Computed values

manganese metagermanate (Cmcm), V_Ge (q = 0), 30-atom simulation cell / DFT (PBEsol) (remark: not the ground state) / net spin magnetisation per cell 26 μB / maximum atom-resolved spin moment 4.444 μB
NaGdSe2 (R-3m), (11-20) face, 4.1-Å-thick slab / DFT (r2SCAN) / surface energy γ 0.63 J/m2
ordered Mg0.4Cd0.6S0.6Se0.4 (Cm), P_S (next to 1 Cd and 3 Mg), 1-in-9 replacement / DFT (r2SCAN) / lattice parameter a 7.252 Å / unit-cell edge length b 4.187 Å / c-axis length 17.21 Å / mean dopant-site bond length (CN = 4) 2.576 Å / relative change in mean atomic volume 0.475 %
ordered Sr0.375Ca0.625 (R-3m), (11-20) face, 10.0-Å-thick slab / r2SCAN+SOC / surface energy γ 0.50 J/m2